| crystal | space group | case | theory | result |
|---|---|---|---|---|
| MnAuSe4 | P2/m | Br substituting for Se (next to 2 Au and 1 Mn), 6.25% Br | PBEsol | density of states within about 0.4 eV of the Fermi level 0.428 states/eV per atom; spin polarisation near the Fermi level -37.20 %; net spin moment of the cell 7.605 μB; largest spin moment on one atom 2.287 μB |
| GdKS2 | R-3m | N_S, 12.5% N substitution | PBEsol | net spin moment of the cell 27 μB; largest spin moment on one atom 6.921 μB |
| CoPdO2 delafossite | - | Nb_Co, substituted fraction x = 1/7 | r2SCAN | substitution energy -2.28 eV |
| Sn4CoMn (100) | I422 | t_film = 9.6 Å | PBEsol+DMFT | largest lasting moment of a d shell in the paramagnet 3.175 μB; largest instantaneous moment of a d shell 3.384 μB |
| YNiSiN | P4/nmm | (100) surface, 7.2 Å film | HSE06 | work function 3.44 eV |
| Ni12Ca2P7 | P-6 | Sr_Ca (15-fold site), substituted fraction x = 1/4 | PBEsol | density of states within about 0.4 eV of the Fermi level 0.551 states/eV per atom |
| WMoSSe3 | P21/m | sheet, 2 layers | TM | ionization potential 4.97 eV |
| CdI2-type hafnium(IV) telluride | - | atomically thin sheet, 2 ML | r²SCAN+D3(BJ) | work function 4.81 eV |
| Sn2HfS6 | C2/m | atomically thin sheet, 1 layer thick | MACE-MPA-0+D3(BJ) (machine-learned potential) | cleavage energy 0.41 J/m² |
| ThOHCl | R-3m | atomically thin sheet, 2 ML | r2SCAN | ionization potential 8.12 eV |
| Bi2Ba5P | P-1 | C_P, substituted fraction x = 1/4 | r2SCAN | substitution energy 4.50 eV |
| Fe2Co2Al | R-3m | (0001) surface, 12.4 Å film | r2SCAN | work function 4.13 eV |